Calculated properties

At the HSE06 level, WC-type zirconium monosulfide (biaxially strained by -1% in the (10-10) plane) shows a lowest optical phonon frequency at Γ (imaginary shown as negative) of 330.4 1/cm. At the PET-MAD-S 1.6 (machine-learned potential) level, AgMg2AlS4 (I-42m) shows a lowest optical phonon frequency at Γ (imaginary shown as negative) of 64.98 1/cm, a lattice thermal conductivity at room temperature, averaged over x, y and z of 3.582 W m-1 K-1, a lattice thermal conductivity κ_⊥ (normal to c) at room temperature of 3.486 W m-1 K-1, a c-axis component of the lattice thermal conductivity tensor at room temperature of 3.775 W m-1 K-1 and a directionally averaged lattice thermal conductivity at room temperature without isotope scattering of 3.622 W m-1 K-1.